{"formula": "W in place of an interfacial Sc atom in the Al3Sc(111)/Ti(0001) coincidence cell", "case": "solute coverage 1 atom per 0.87 nm², 1:4 coincidence cell, 0° rotation, Ti strained -1.6% and -1.6%", "xc": "r2SCAN", "remark": "not checked against measurements; an idealized interface, with no sites tried inside the Ti; the conductor would break within itself first", "surface segregation energy of a substitutional solute from bulk Al3Sc onto the Al3Sc fracture surface (< 0 when bound) [eV]": -1.12}